| compound | symmetry | system | theory | remark | r²SCAN co-adsorption energy of adjacent H2 fragments [eV] |
|---|---|---|---|---|---|
| triclinic Zn2FeRu(P2O7)2(110) | P-1, no. 2 | - | r²SCAN | on (110), next to Ru | -0.76 |
| cubic Mg2NiHg(110) | Fm-3m, no. 225 | - | r²SCAN | on (110), next to Ni | -1.16 |
| orthorhombic TiPt2Zn(001) | Pmmn, no. 59 | - | r²SCAN | on (001), next to Pt and Ti | -0.45 |
| tetragonal Ra3Pb2O3(001) | P4/nmm, no. 129 | - | r²SCAN | on the first side of (001), next to O and Ra | -0.16 |
| triclinic Cu4CoI5(01-1) | P1, no. 1 | - | r²SCAN | on (01−1), next to Co and Cu | 0.99 |
| Mg3Ni2 | P-3m1 | (0001) surface | r²SCAN | on (0001), next to Ni | -0.92 |
| cubic BiCoS(100) | P2_13, no. 198 | - | r²SCAN | on (100), next to Bi and Co | 0.21 |
| orthorhombic ReAlGe(001) | Cmcm, no. 63 | - | r²SCAN | on (001), next to Re | -1.55 |
| hexagonal In2Nb6P3S6(0001) | P-62m, no. 189 | - | r²SCAN | on (0001), next to In | 0.87 |
| hexagonal Sc2ZrTlP2S2(0001) | P6_3/mmc, no. 194 | - | r²SCAN | on (0001), next to S and Sc | 1.66 |
| monoclinic TlCu6Pd25S14(10-1) | Pm, no. 6 | - | r²SCAN | on the TlCuPd4 side of (10−1), next to Cu and Pd | -0.90 |
| Cu2SiSe3 | Cc | (010) surface | r²SCAN | on (010), next to Se and Si | -0.06 |
| rhombohedral W6TeBr3Cl7(01-12) | R32, no. 155 | - | r²SCAN | on the first side of (01−12), next to Te and W | 0.82 |
| trigonal La5Pt2Bi3Sb2(01-14) | P-3m1, no. 164 | - | r²SCAN | on (01−14), next to La and Pt | -0.66 |
| monoclinic Mn2Pt2Cu3(31-1) | C2/m, no. 12 | - | r²SCAN | on (31−1), next to Cu, Mn and Pt | -0.58 |